{"compound": "ordered Ge0.5Si0.5O2", "space_group": "Cmmm", "system": "+1.6% equibiaxial strain in (010), other strain components zero", "method": "MACE-MPA-0 (machine-learned potential)", "total energy per atom referenced to zero strain [meV atom⁻¹]": 10.18, "avg. in-plane stress (+ = tension) [GPa]": 11.05}
{"compound": "La2RhAu", "space_group": "R3m", "method": "PBEsol", "bulk modulus B [GPa]": 67}
{"compound": "LaMn2Sb2", "space_group": "P-3m1", "method": "vdW-DF2", "electronic density of states near the Fermi level (within about 0.2 eV) [states/eV per atom]": 0.737, "highest spin moment of any atom [μB]": 3.702}
{"compound": "SrPdZnGa2", "space_group": "I-4m2", "method": "PBEsol", "remark": "without LO-TO splitting", "ω_max(Γ) [cm^-1]": 197}